Simulation summary

Task: estimate the r²SCAN+rVV10 result for Ca2AuN (Cmcm).
Answer: enthalpy of formation -0.93 eV/atom

Q: What does r²SCAN+rVV10 give for TaCu3Po4 (P-43m)?
A: The enthalpy of formation is -0.03 eV/atom.

Task: estimate the r²SCAN+rVV10 result for MgIn10Se10S6 (R-3m).
Answer: enthalpy of formation -0.75 eV/atom

Q: What does r²SCANh give for Cu15Mg8GaSi8Se24S8 (P1)?
A: The enthalpy of formation is -0.72 eV/atom.

Task: estimate the DFT (r2SCAN) result for Sc2InO (Cmcm).
Answer: enthalpy of formation -1.89 eV/atom

Task: estimate the HSEsol result for Y7Sc4AlN12 (Cm).
Answer: enthalpy of formation -1.87 eV/atom

Q: What does r²SCAN+rVV10 give for BiAlS3 (Pm)?
A: The enthalpy of formation is -0.83 eV/atom.

Task: estimate the r²SCAN+U result for Li2ZnMo2O8 (R3).
Answer: enthalpy of formation -2.04 eV/atom

Q: What does DFT (r2SCAN) give for Mg2Cr3N5 (Cmc21)?
A: The enthalpy of formation is -0.76 eV/atom.

Q: What does DFT (r2SCAN) give for LiCoP (P4/nmm)?
A: The enthalpy of formation is -0.65 eV/atom.

Q: What does r²SCAN+rVV10 give for HgSnSe (Cmme)?
A: The enthalpy of formation is -0.28 eV/atom.

Task: estimate the DFT (r2SCAN) result for Li10Ni9Ta4O24 (P1).
Answer: enthalpy of formation -2.11 eV/atom